Calculations on monoclinic Ag$_2$CdSe$_3$SiTe (#8) with PBEsol yield an energy of formation of -0.3 eV per atom.
Calculations on tetragonal AgGaHg$_2$Se$_4$ (#121) with ωB97X yield a calculated smallest direct gap of 4.433 eV.
Calculations on Sn2GeSi2 (R-3m) with LDA yield a volume of 26 Å³ per atom.
With PBEsol, we obtain for BeZnPbSiAs4 (I-4) (on the lattice of BeZnGeSiAs4) a density of states within about 0.2 eV of the Fermi level of 0.038 states/eV per atom.
With r2SCAN, we obtain for rhombohedral Cl$_6$PdSr (#166) (remark: doubtful) a mean electronic relative permittivity of 5.129 and a long-wavelength refractive index (mean over directions) of 2.265.
Calculations on orthorhombic Co$_4$NbTa$_4$W$_2$Zr (#38) (biaxially strained by -0.75% in the (001) plane) with mBEEF yield a density of states within about 0.4 eV of the Fermi level of 0.907 states/eV per atom.
With r²SCAN+D4, we obtain for trigonal BrSbTe (#156) a volume of 33 Å³ per atom.
Calculations on tetragonal CoIn$_2$Sc$_3$ (#123) (biaxially strained by -2.4% in the (110) plane) with HSE06 yield a net moment of 0.1 μB per atom.
Calculations on trigonal Br$_6$LuRbZn (#149) with HSE06 (remark: without LO-TO splitting) yield a top optical phonon of 182 cm⁻¹.
With r2SCAN, we obtain for orthorhombic BaBr$_5$SbSr$_3$ (#44) an energy of formation of -2.3 eV per atom.
Calculations on monoclinic O$_4$SSb$_4$Se (#6) with SCAN+rVV10 yield a mean electron mass of 0.74 electron masses.
Calculations on tetragonal CuLaSb (#109) (using the LaPtSb cell parameters) with r2SCAN yield a mean distance to the nearest neighbour of 2.855 Å and a mean distance from the Cu site to its 3 nearest neighbours of 2.610 Å.
Calculations on orthorhombic Ga$_3$GeSe$_2$ (#71) with r²SCAN-L yield a density of states within about 0.2 eV of the Fermi level of 0.235 states/eV per atom.
With HSE06, we obtain for trigonal Mo$_2$Nb$_4$Ru$_3$ (#164) a calculated band gap of 0.0 eV.
Calculations on cubic PtSnTi$_6$ (#200) with rSCAN yield an energy of formation of -0.5 eV per atom.
With r2SCAN, we obtain for Cu2GaBS4 (I-4) (remark: doubtful) a mean electron mass of 0.39 electron masses.